Simulation summary

CuAu-ordered In0.5Ga0.5Sb by DFT (PBEsol) -> highest Γ-point phonon frequency of the simulation cell 201.7 cm⁻¹, ΔE_mix vs. F-43m InSb and F-43m GaSb 13.60 meV/atom
ordered Hf0.25Zr0.75O2 (#25), neutral Hf on the Zr site (Hf_Zr) (site 2 of 2), 24 atoms/cell by DFT (r2SCAN) -> calculated largest spacing between adjacent energy levels near the Fermi level 4.734 eV, calculated electronic gap between occupied and empty levels 4.734 eV
bridgmanite (MgSiO3) (Pnma), neutral Si vacancy, 40-atom cell by DFT-LDA -> calculated largest spacing between adjacent energy levels near the Fermi level 6.029 eV, calculated electronic gap between occupied and empty levels 0.000 eV [measured: undoped MgSiO3 (enstatite, Pbca): band gap 8.8 eV (300 K, normal-incidence specular reflectance)]
In2AlN3 (#156), C at the N position (C_N) (site 1 of 6), dopant: C, 16.7% by DFT (PBE) (remark: doubtful) -> total spin magnetic moment of the cell 0.316 Bohr magnetons, largest atomic spin magnetic moment 0.089 Bohr magnetons
TiRhCl6 (#5), two-dimensional structure, 1L by PBE+D3(BJ) (remark: doubtful: the cell's symmetry or starting geometry may have kept it from a lower structure) -> largest atomic spin magnetic moment 0.678 Bohr magnetons
zincblende Si0.5Ge0.5, (110) facet, 9.9 Å slab, dangling bonds saturated with H by HSE06@PBE -> electron affinity χ 3.17 eV
tellurite (TeO2), two-dimensional structure, 2L by PBEsol+D3(BJ) -> me* 0.49 m_e
HfTiVN3 (#44), (010) facet, 8.7 Å thin film by optB88-vdW (remark: doubtful) -> largest atomic spin magnetic moment 0.823 Bohr magnetons